In$_{3}$PtY$_{4}$ in P4/mmm, no. 123 / r2SCAN meta-GGA / average QTAIM charge of Y 1.50 e / average QTAIM charge of Pt -2.01 e / average QTAIM charge of In -1.34 e
C$_{2}$CoLi$_{2}$O$_{6}$ in P2$_{1}$/c, no. 14 / r²SCAN+U / magnetic moment 0.00 μB/atom
alpha-LiO$_{5}$PV / r²SCAN+U / volume per atom 10.6 A^3/atom
Ba$_{2}$N$_{2}$Si in Cmce, no. 64 / r2SCAN meta-GGA / enthalpy of formation -0.90 eV/atom